Calculated properties

Crystal, Case, Theory, Remark, Size of the quadrupole coupling C_Q of ²H (mean over the 5 sites where its O is bonded to 2 In and 1 Zn) [MHz], Size of the quadrupole coupling C_Q of ²H (mean over the 3 sites where its O is bonded to 1 In and 1 Ga) [MHz], "Size of the quadrupole coupling C_Q of ²H (mean over the 4 sites where its O is bonded to 1 In, 1 Ga and 1 Zn) [MHz]", Size of the quadrupole coupling C_Q of ²H (mean over the 4 sites where its O is bonded to 1 In and 2 Zn) [MHz]
a-InGaZnO4 model prepared by cooling at 270 K/ps, hydroxyl's H at interstitial H (charge -1; with two electrons trapped on metals), HSE06 on r²SCAN geometries, "such values missed their lab check, which had only other elements; a learned potential made the glass; some sites may ionize in a larger cell; some sites aren't minima in HSE06; most sites include a lasting rearrangement of the glass; most sites are probably less stable than at charge +1", 0.235, 0.286, 0.257, 0.266